[r²SCAN ΔSCF on r²SCAN+rVV10 geometries] bare, unpassivated (100) TiN, surface Ti atom (bonded to 5 N, and to S of the adsorbate; level with the adsorbate-free surface's top heavy atom) beside reacted SOCl2 (split into OS (on Ti) and 2 × Cl (on Ti)), coverage 0.86 per nm² (remark: its lab check passed, but had no case like this; its calibration, in a metal, may not carry over; other products may be lower): core-level Ti 2p3/2 binding energy (from the Fermi level, calibrated to one measured line) = 455.03 eV